Computed values

HSE predicts that Mg2Zn2S3O (Cm) (remark: doubtful: it includes the strain energy of another functional's geometry) has a ΔH_mix relative to MgZnS2 (Cm) and MgZnO2 (Cm) of 76.75 meV/atom.